Computed values

rev-vdW-DF2 run on In2GaSb3 (space group P3m1, No. 156) finished: calculated gap between filled and empty levels = 0.000 eV
r2SCAN run on Ba2YPdO6 (space group Fm-3m), Zr substituting for Y, 1 in 4 finished: substitution energy = -2.2 eV